DFT results

* Li2NaInI4 (space group P2/m): HSE06 computed bandgap 2.74 eV
* BaCu2S2 (space group I4_1/amd), (001) in-plane biaxial strain of -1%: PBEsol computed bandgap 1.38 eV; vs measured: unstrained BaCu2S2 (phase not stated): band gap 2.3 eV
* Cs2NaZnF6 (space group Fm-3m), at 16 GPa: r²SCAN volume per atom 13.3 Å^3/atom
* MgRh2B2 (space group I4/mmm): MACE-MPA-0 (machine-learned potential) bulk elastic modulus 153 GPa
* AlVO4 (space group P2/c): RPA@r2SCAN heat of formation -2.70 eV/atom
* K3AgO2 (space group Ibam): PBEsol Debye temperature derived from elastic moduli 201.4 K
* Y2Zr3Zn2 (space group R3m): PBEsol Hill-averaged shear modulus GH 37.88 GPa, Hill Young's modulus EH 98.06 GPa, elastic stiffness c11 143.0 GPa, elastic stiffness c12 59.17 GPa, elastic stiffness c13 43.14 GPa, elastic stiffness c33 139.7 GPa
* Hf2InN (space group R3m): r²SCAN resistivity ρ at 300 K 24.2 micro-ohm cm